Formula & Space group & System & Theory & Remark & Result & experiment \\
\hline
CrIr2Rh & I4/mmm & (100) surface, 3.8 Å film & PBEsol & doubtful & maximum local spin moment 0.208 Bohr magnetons & - \\
Rb2AgVSe4 & Fddd & (100) slab, t_film = 5.9 Å & HSE06 & - & maximum local spin moment 2.151 Bohr magnetons & - \\
KGeVCl6 & P312 & (11-20) slab, t_film = 9.8 Å & HSE06 & doubtful: the result may have an error that comes from the set-up or the analysis & maximum local spin moment 1.816 Bohr magnetons & - \\
NiB2O4 & C2/c & - & TASK & not the ground state & maximum local spin moment 1.754 Bohr magnetons & - \\
KCrS2 & P-3m1 & - & r2SCAN+SOC & - & maximum local spin moment 3.087 Bohr magnetons; maximum absolute site-resolved orbital moment m_orb 0.017 Bohr magnetons & KCrS2 (R-3m): ordered moment = 3.04 μB (for Cr, powder neutron diffraction) \\
SrCoSeO6 & P312 & (11-20) slab, t_film = 4.9 Å & r²SCAN & - & maximum local spin moment 1.935 Bohr magnetons & - \\
LiVF6 & C2/m & neutral Li vacancy, supercell size: 32 atoms & PBEsol & - & maximum local spin moment 0.075 Bohr magnetons & - \\
BaFeTeO6 & P312 & (11-20) slab, t_film = 7.6 Å & HISS & - & maximum local spin moment 4.175 Bohr magnetons & - \\
Mg2VI6 & C2/m & two-dimensional structure, 1-layer-thick film & rVV10 & - & maximum local spin moment 2.741 Bohr magnetons & - \\
LN-type zinc metatitanate & - & substitutional Mo impurity at the Zn site, site fraction 1/8 & r²SCAN & doubtful: differences from other cells or methods may come from unequal k-meshes, smearings or other settings & maximum local spin moment 1.445 Bohr magnetons & - \\
V2CdBr6 & C2/m & - & HSE06+D3 & not the ground state & maximum local spin moment 2.688 Bohr magnetons & - \\
AgLiMnAsTe4 & I-4 & - & HSE06 & - & maximum local spin moment 4.287 Bohr magnetons & - \\
ZrVI6 & P-31m & - & rVV10 & not the ground state & maximum local spin moment 2.537 Bohr magnetons & - \\
VO2 & I41/amd & - & HSE06 & - & maximum local spin moment 1.022 Bohr magnetons & - \\
thortveitite-type manganese(II) pyroarsenate & - & (110) slab, t_film = 5.2 Å & HLE17 & not the ground state & maximum local spin moment 4.642 Bohr magnetons & - \\
Ba6Ni5O15 & R32 & - & PBEsol & - & maximum local spin moment 1.510 Bohr magnetons & - \\
Rb2PdSSe & Imm2 & neutral Pd vacancy, supercell size: 35 atoms & mTASK & - & maximum local spin moment 0.306 Bohr magnetons & - \\
KNa2NiO2 & I4/mmm & - & HSE06 & - & maximum local spin moment 0.915 Bohr magnetons & - \\
scheelite-type europium(II) molybdate & - & (001) slab, t_film = 8.6 Å & HSE06 & - & maximum local spin moment 6.776 Bohr magnetons & - \\
BaRhSbO6 & P312 & - & vdW-DF-cx & - & maximum local spin moment 1.010 Bohr magnetons & - \\
Rb2PuCl6 & P-3m1 & (10-10) slab, t_film = 12.5 Å & PBEsol & - & maximum local spin moment 3.934 Bohr magnetons & - \\
orthorhombic copper germanate & - & - & LDA+U & not the ground state & maximum local spin moment 0.667 Bohr magnetons & - \\
LuVO3 perovskite & - & (100) slab, t_film = 5.5 Å & PBEsol & doubtful: the result may have an error that comes from the set-up or the analysis & maximum local spin moment 1.409 Bohr magnetons & - \\
CaV2O5 & P21/m & - & PBEsol & doubtful: it relaxed to a cell whose proportions differ from the given one's by over 8% & maximum local spin moment 0.691 Bohr magnetons & - \\
Mg2MnI6 & P-31m & two-dimensional structure, 1-layer-thick film & LDA & - & maximum local spin moment 4.738 Bohr magnetons & - \\
Cs2OsCl5Br & I4mm & (100) slab, t_film = 7.3 Å & HSE12s & - & maximum local spin moment 1.464 Bohr magnetons & - \\
AgCuF6 & R-3 & - & PBEsol+SOC & doubtful: the run may have ended in a false, metastable or unconverged electronic or spin state & maximum local spin moment 0.001 Bohr magnetons & - \\
Ca5MnP4 & Cm & (010) slab, t_film = 8.1 Å & r2SCAN+rVV10 & not the ground state & maximum local spin moment 4.054 Bohr magnetons & - \\
B6PAs3Sb2 & P3m1 & neutral P vacancy, supercell size: 48 atoms & r2SCAN+D4 & doubtful: the cell, or its vacuum, may be too small for this result & maximum local spin moment 0.414 Bohr magnetons & - \\
melilite-type Be2Pr2GeO7 & - & (100) slab, t_film = 3.8 Å & PBEsol+U+SOC & not the ground state & maximum local spin moment 1.877 Bohr magnetons & - \\
GdTe3 (gadolinium tritelluride) & Cmcm & two-dimensional structure, 1-layer-thick film & r2SCAN+D3(BJ) & - & maximum local spin moment 6.791 Bohr magnetons & - \\
MgMn5Se6 & P-62m & - & HSE06 & - & maximum local spin moment 4.551 Bohr magnetons & - \\